DFT results

According to LDA, PdPtNi$_8$ (space group #83) (remark: doubtful: it includes the strain energy of another functional's geometry) has an excess enthalpy over a mechanical mixture of I4/m PtNi$_4$ and I4/m PdNi$_4$ of 0.412 meV atom⁻¹.